At the r2SCAN+rVV10//rev-vdW-DF2 level, the reaction Al(N(CH3)2)(EtCp)* → Al(EtCp)* + N(CH3)2* on Al/Ru-terminated RuAl(110) (remark: the same calculation in rev-vdW-DF2 missed its lab check; an adsorbate's ring lies on the surface, and has nearly left its metal; the slab's lower magnetic state isn't used) shows an Ea from the adsorbed reactant of 0.89 eV.
At the RPBE//rev-vdW-DF2 level, splitting of chemisorbed CH₃N(CH₃)CH₂C(CH₃)O into adsorbed CH₃CCH₂N(CH₃)CH₃ and an oxygen adatom on Al-terminated NiAl(100) shows an Ea from the adsorbed reactant of 0.80 eV and a saddle-point energy with respect to the gaseous reactant of -1.02 eV.
At the RPBE//rev-vdW-DF2 level, the surface reaction CH₃CH(CH₃)OH_ads → CH₃C(CH₃)OH_ads + H_ads on Ru(0001) with 9.8 × 10¹⁴ cm⁻² of preadsorbed CO (A = 1.02 nm²) (remark: the barrier may be too high, as the path starts above the reactants' lowest state; the barrier may be too low, as DFT didn't follow the whole path; the reactant is unbound in this method, so this means little) shows an Ea from the adsorbed reactant of 1.35 eV.
According to rev-vdW-DF2, the reaction Ir(cyclo[CH2CH2CHCHCH2CHCHCH])(EtCp)* → Ir(EtCp)* + cyclo[CH2CH2CHCHCH2CHCHCH]* on Ir(100) (remark: this method missed its lab check; an adsorbate's ring lies on the surface, and has nearly left its metal; DFT didn't follow the whole path) has an Ea from the adsorbed reactant of 1.33 eV.
At the r2SCAN+rVV10//rev-vdW-DF2 level, the reaction CH3CH2CHC* → CH3CHCHC* + H* on Si-terminated hexagonal MoSi2(10-11) (remark: the same calculation in rev-vdW-DF2 missed its lab check) shows an Ea from the adsorbed reactant of 1.37 eV.
At the r2SCAN+rVV10//rev-vdW-DF2 level, the SiHI₂–H bond-breaking step SiH₂I₂* → SiHI₂* + H* on Si-terminated CoSi₂(111) with 0.7 iPr-dad nm⁻² preadsorbed (1.49 nm² cell, iPr-dad: 1,4-diisopropyl-1,4-diazabutadiene) (remark: the same calculation in rev-vdW-DF2 missed its lab check on clean surfaces' barriers; the saddle is mainly another motion than the bond's breaking) shows an Ea from the adsorbed reactant of 0.27 eV, a reverse reaction barrier with respect to separately adsorbed products of 1.88 eV and a saddle-point energy with respect to the gaseous reactant of -0.38 eV.
At the rev-vdW-DF2 level, Rh(CH₂CHCH₂)(CO)₂* → Rh(CO)₂* + CH₂CHCH₂* on NH-precovered Rh(211) (7.5 NH/nm²) (A = 1.07 nm²) (remark: this method missed its lab check on clean surfaces' barriers; the layer rearranges into a higher form than its reference, and a lower one may exist) shows an Ea from the adsorbed reactant of 0.45 eV and a saddle-point energy with respect to the gaseous reactant of -1.76 eV.
According to optB88-vdW//rev-vdW-DF2, the reaction Al(CH3CH(CH2)CH3)2(Me-amd)* → Al(CH3CH(CH2)CH3)2* + Me-amd* on Al-terminated Ni2Al3(10-11) (Me-amd: N,N'-dimethylacetamidinate) (remark: the same calculation in rev-vdW-DF2 missed its lab check) has an Ea from the adsorbed reactant of 0.44 eV and a saddle-point energy with respect to the gaseous reactant of -2.11 eV.
At the optB88-vdW//rev-vdW-DF2 level, the dissociation of adsorbed MoO₂I₂ into adsorbed MoO₂I and I on O-precovered Mo(321) (10.8 O atoms per nm²) (A = 1.11 nm²) (remark: the same calculation in rev-vdW-DF2 missed its lab check on clean surfaces' barriers; the layer rearranges into a higher form than its reference, and a lower one may exist; it may split as it lands) shows an Ea from the adsorbed reactant of 0.38 eV.
According to RPBE//rev-vdW-DF2, the reaction Al(N(CH3)2)2(Cp)* → Al(N(CH3)2)2* + (Cp)* on Al/Cu-terminated θ-CuAl2(101) (remark: the surface itself rearranges; the saddle has no imaginary mode on a rigid slab) has an Ea from the adsorbed reactant of 0.26 eV.
According to optB88-vdW//rev-vdW-DF2, the reaction Zr(CH3)2Cp2* → Zr(cyclo[CCHCHCHCH])(CH3)2(Cp)* + H* on Si-terminated ZrSi2(021) (axes c < a < b) (remark: the same calculation in rev-vdW-DF2 missed its lab check; a lower path, on which other bonds change too, may exist) has an Ea from the adsorbed reactant of 1.19 eV and a saddle-point energy with respect to the gaseous reactant of -0.09 eV.
At the RPBE//rev-vdW-DF2 level, the reaction Pt(CH3)* → Pt(CH2)* + H* on Pt(111) (remark: the barrier may be too low, as DFT didn't follow the whole path) shows an Ea from the adsorbed reactant of 1.02 eV.